According to r2SCAN, a Zn atom (bonded to 4 O; to 5 O without the defect; 2.32 Å from the defect) at an O vacancy (charge +2; the missing O was bonded to 1 Ga and 3 Zn; nearest metals Zn at 2.1 Å, Zn at 2.1 Å, Ga at 2.1 Å, Zn at 2.3 Å and Ga at 3.1 Å) in a-InGaZnO4 (remark: such values missed their lab check; a learned potential made the glass) has a nuclear quadrupole coupling constant C_Q of ⁶⁷Zn of -31.0 MHz and a quadrupole asymmetry parameter η of 0.84. At the PBEsol on r²SCAN geometries level, substitutional As on the Ga site at the (10-10) IDB* in hexagonal GaN (space group P63mc) (in the q = 0 charge state) (remark: not checked against measurements) shows an E_seg at the site nearest the fault plane, negative for binding of -0.364 eV. At the scalar-relativistic ωB97M-V level, an isolated pair of neutral Si and K atoms (lowest electronic state found, head-on collision, by centre-of-mass energy) (remark: not checked against measurements) shows an internuclear separation at closest approach for E = 1 eV of 2.135 Å, an internuclear separation at closest approach for E = 3 eV of 1.888 Å, an internuclear separation at closest approach for E = 10 eV of 1.537 Å, an internuclear separation at closest approach for E = 30 eV of 1.247 Å, an internuclear separation at closest approach for E = 100 eV of 0.952 Å and an internuclear separation at closest approach for E = 300 eV of 0.660 Å. According to r²SCAN+rVV10//rev-vdW-DF2, CH3CHO adsorbed on Ru(0001) (remark: the same calculation in rev-vdW-DF2 missed its lab check on binding energies) has a harmonic-oscillator adsorption free energy at 10 Pa, 200 °C of -0.10 eV, a harmonic-oscillator adsorption free energy at 10 Pa, 300 °C of 0.18 eV and a harmonic-oscillator adsorption free energy at 10 Pa, 400 °C of 0.45 eV. At the RPBE on rescaled r²SCAN geometries level, the V_Ti–S complex in orthorhombic TiSi2 (space group Fddd) (4 Ti and 6 Si around S, with one Si hop giving V_Si + Si_Ti) (remark: not checked against measurements) shows a ZPE-uncorrected E_bind(S_i–vacancy) with attraction taken as positive of 2.29 eV and a trapping energy of interstitial sulfur at the vacancy (positive if trapping is favourable, including r2SCAN zero-point energy) of 2.29 eV. At the PBEsol + a wind-force scattering model level, the vacancy-mediated Ti self-diffusion jump in orthorhombic TiSi (space group Pnma) (d = 3.23 Å, Δ(x, y, z) = (0.15, 0.5, 0.5) in fractional coordinates) (remark: the same calculation in r2SCAN missed its lab check; may be far off, as the crystal has few carriers; its sign is often wrong in transition metals) shows a wind effective valence times resistivity, K, with the current parallel to the atomic jump (negative sign for a wind force along the electron flow) of -128 μΩ·cm. At the r2SCAN level, a Cu_Hf center in monoclinic HfO2 (space group P21/c) (charge -3, atom: Hf with 7 O at 1.95 to 2.32 Å, 3.4 Å from the defect) shows a ground-state Bader charge of Hf of 2.63 e and a Bader charge difference Δq of Hf (defective minus pristine crystal) of -0.03 e. According to r²SCAN+rVV10, the band of the antisymmetric N-H stretch of NH2 bonded to Si (the lower in wavenumber of 2 such; 2 modes per cell) on amorphous Si3N4 at surface coverages of 4.3 nm⁻² for NH2 and 4.3 nm⁻² for NH (cell area 1.2 nm²) (remark: such values missed their lab check in r2SCAN+rVV10; one small patch, and a learned potential made the glass) has a min. harmonic freq. in the band of 3559 cm⁻¹ and a harmonic wavenumber of the highest mode in the band of 3568 cm⁻¹. According to r²SCAN+rVV10, bis(cyclopentadienyl)ruthenium adsorbed on Si(100)-(2×1):H with one H per dimer atom (1.18 nm² supercell) has a shortest distance from the molecule's Ru to the surface's H of 3.23 Å. At the a mean-field microkinetic model on RPBE//rev-vdW-DF2 (worse than guessing on published processes) level, thermal ALD of RuAl on Al-terminated RuAl(100) from Ru(chd)(CO)3, then Al(CH3)3, then H2 (doses: 10 Pa for 2 s then 100 Pa for 10 s then 100 Pa for 10 s, with 5 s purges, chd: 1,3-cyclohexadiene) (remark: this model missed its lab check; growth from the precursor alone may be false; the model has no sink for the precursor's carbon, so any that stays limits growth; no growth of RuAl, with solid C favoured; that may be false, as this functional puts deposition too far uphill; not yet steady) shows a net Al deposition per ALD cycle at 200 °C of 0.00 atoms/nm² and a net Ru deposition per ALD cycle at 200 °C of 0.00 atoms/nm². According to transition-state theory on ωB97M(2)//PBE0-D3(BJ), the gas-phase reaction Hf(nPr)(NMe2)3 → HfH(NMe2)3 + propene (remark: not checked against measurements) has a lg(k∞/s⁻¹) at T = 200 °C of -2.5, a lg(k∞/s⁻¹) at T = 300 °C of 0.2 and a lg(k∞/s⁻¹) at T = 400 °C of 2.2. At the r²SCAN-D4/SMD//B3LYP-D4 level, the rupture of the Si–N linkage of Si(OH)3–NHSiF3 (a molecular model of silicon nitride) by HF and H3O⁺ acting together in water (with 3 extra water molecules treated explicitly, 1 mol L⁻¹ preassembled etchant, via an associative pathway) (remark: this method missed its lab check) shows a relative Gibbs free energy of transition state 4 at 25 °C (Si–N bond cleavage and H transfer, separated reactants = 0) of 20.7 kJ/mol and a G(product complex) − G(separated reactants) at 25 °C of -31.2 kJ/mol. At the harmonic transition-state theory on rev-vdW-DF2 level, SiH2F2* dissociation to SiHF2* + H* at the (110) surface of tungsten (remark: this method missed its lab check on barriers; it probably has a faster way to split) shows a base-10 logarithm of the forward reaction rate constant in s⁻¹ at 200 °C of 12.5, a base-10 logarithm of the forward reaction rate constant in s⁻¹ at 300 °C of 12.6, a base-10 logarithm of the forward reaction rate constant in s⁻¹ at 400 °C of 12.7, a log10 of the backward rate constant in site⁻¹ s⁻¹ at 300 °C and unit coverages of 11.0 and a log10 of the reactive sticking probability at 300 °C of 0.0. At the HSE06 level, missing O atom near the interface of amorphous HfO2 with amorphous InGa3Zn2O8 (0.1 Å into the amorphous HfO2 from interface 2, total charge +2, reaction: H in the O vacancy + H on a nearby anion → the vacancy + H2) (remark: one path at one site in one model; an end point may not be fully relaxed; the reactants have a lower arrangement; not checked against measurements) shows an activation energy of the forward reaction of 0.50 eV. At the r²SCAN on r²SCAN+rVV10 geometries level, a surface Si atom (bonded to 4 Ni and Si, and to Si of the adsorbate; 0.1 Å above the adsorbate-free surface's top heavy atom) beside reacted SiF4 (split into F3Si (on Si) and F (on Si)) on bare NiSi(010), in the setting Pnma, whose b is the shortest axis (coverage 0.89 per nm²) (remark: the thin slab distorts; the surface is metastable, as it has a lower form; other products may be lower) shows a ground-state Bader charge of Si of 0.46 e and an atoms-in-molecules (AIM) charge on Si with the core vacancy present and its charge counted of -0.83 e. According to rev-vdW-DF2, acac* + O* → CH3C(O)CHC(CH2)O* + OH* on the Ni(111) surface (acac: acetylacetonate) (remark: this method missed its lab check; no saddle was found on the path) has a peak energy of the proposed reaction pathway with respect to the separately adsorbed reactants of 0.99 eV. At the harmonic transition-state theory on RPBE//rev-vdW-DF2 level, the reaction B2* → 2 B* on Ni-terminated δ-Ni2Si(100) (axes b < a < c) (remark: the saddle has no imaginary mode on a rigid slab; the surface itself rearranges; a lower minimum than the products' lies just after the saddle) shows a log10 of the backward rate constant in site⁻¹ s⁻¹ at 300 °C and unit coverages of 12.5. At the LC-ωPBE-D3(BJ)/SMD//B3LYP-D4 with no outer waters level, the aqueous conversion of [WO2(C6H4NO2)(OH)(H2O)] (distorted octahedral, singlet, ligand bound by 1 carboxyl O and 1 ring N) to [WO2(C6H4NO2)(OH)] (trigonal bipyramidal, singlet, ligand bound by 1 carboxyl O and 1 ring N) (balanced by liquid water; ligand, in any protonation state: picolinate) (remark: not checked against measurements) shows a standard Gibbs energy change at 25 °C of 18.3 kJ/mol. According to r²SCAN+rVV10, HI/α-cristobalite SiO2(101), single-silanol density 4.9 nm⁻² (0.61 intact molecules per nm²) has a smallest H-acceptor separation among adsorbate-donated I-H···O hydrogen bonds of 1.75 Å and a largest change in d(I–H) from the free to the adsorbed molecule of 0.046 Å. At the RPBE//r²SCAN+rVV10 level, a neutral Sb atom on Ge's site in Cl/Ge(001)-(2×1) (1.28 nm² surface cell) (remark: r2SCAN+rVV10 missed its lab check) shows a layer-9-to-layer-6 segregation energy, negative values favour segregation of -0.10 eV and a segregation energy from the ninth atomic layer to the top atomic layer, with that site's Cl gone to the gas as ½ Cl2 (negative if favourable) of -0.06 eV. At the LDA on r²SCAN geometries level, the (111) extrinsic stacking fault in cubic ZnS (space group F-43m) (remark: not checked against measurements) shows a planar fault energy of 15.3 mJ/m². According to B3LYP-D4/C-PCM, F⁻-induced Si–N bond scission in SiH(OH)2-NHSiH3 (a cluster representing silicon nitride) in water (extra explicit waters: 3, etchant: 1 M, mechanism: associative) (remark: this method missed its lab check; ωB97M-V's Si-N barriers are far below those from measured etch rates) has a free energy rise between the two structures that determine the ωB97M-V barrier (25 °C) of 73.5 kJ/mol. According to RPBE//rev-vdW-DF2, BBB* dissociation to B2* + B* on the RhAl(110) surface exposing both Al and Rh (remark: the barrier may be too low, as DFT didn't follow the whole path) has an ETS − EIS, with the adsorbed reactant as initial state of 1.27 eV. According to LDA, Ce-alloyed polar Pca2₁ ZrO2 with Ce on 6.25% of cation sites (-1% biaxial strain relative to the polar phase's (111) plane, lowest-energy orientation for this phase, one Zr30Ce2O64 SQS cell) (remark: not checked against measurements) has a shortest axis of the pseudocubic unit cell of 5.030 Å, a second-longest pseudocubic lattice parameter of 5.049 Å and a longest pseudocubic lattice parameter of 5.202 Å.